DFT results

GGA-PBEsol run on HfMoSi in No. 62 finished: formation energy from the elements = -0.75 eV per atom
PET-MAD-S 1.6 (machine-learned potential) run on D022 titanium trialuminide in No. 139 finished: formation energy from the elements = -0.44 eV per atom [lab value: formation enthalpy = -34 kcal/mol]
GGA-PBEsol run on Mg2PtPb in No. 194 finished: formation energy from the elements = -0.39 eV per atom
GGA-PBE run on InGaNAs in No. 25 finished: formation energy from the elements = 0.03 eV per atom
PET-OMat-S+D3(BJ) (machine-learned potential) run on YSc2Ga3N6 in No. 8 finished: formation energy from the elements = -1.03 eV per atom
PBE+D4 run on Mg3ZnS4 in No. 187 finished: formation energy from the elements = -1.32 eV per atom
LDA run on niobium germanium carbide in No. 156 finished: formation energy from the elements = 0.21 eV per atom
GGA-PBEsol run on Ba2RuPbO6 in No. 123 finished: formation energy from the elements = -1.77 eV per atom
LDA run on SbVS4 in No. 187 (remark: doubtful: it includes the strain energy of another functional's geometry) finished: formation energy from the elements = -0.43 eV per atom
GGA-PBE run on YAl3Ga2N6 in No. 156 finished: formation energy from the elements = -0.72 eV per atom
GGA-PBE run on Y2ScAlN4 in No. 160, ordering with R3m symmetry, 10% of pairs unlike (remark: doubtful: it includes the strain energy of another functional's geometry) finished: formation energy from the elements = -1.72 eV per atom
GGA-PBE run on AgNiSb2 in P-3m1 finished: formation energy from the elements = -0.12 eV per atom
MACE-MPA-0 (machine-learned potential) run on In4PSb2As in Pm finished: formation energy from the elements = -0.16 eV per atom
PBE+D3(BJ) run on WTiSe2Te2 in No. 187 finished: formation energy from the elements = -0.51 eV per atom
PET-OMat-S (machine-learned potential) run on NbW2C3 in No. 194 finished: formation energy from the elements = -0.05 eV per atom
GGA-PBE run on Hf2V2Si3Ge in No. 6 (remark: doubtful: it includes the strain energy of another functional's geometry) finished: formation energy from the elements = -0.44 eV per atom